First-principles data

Formula, System, Theory, Hirshfeld charge on the Mg atom [e], Hirshfeld charge on the cyclopentadienyl ligand [e], Hirshfeld charge on the Cl atom [e]
gaseous MgCpCl, name: chloro(cyclopentadienyl)magnesium, ωB97X-D3(BJ), 0.59, -0.21, -0.38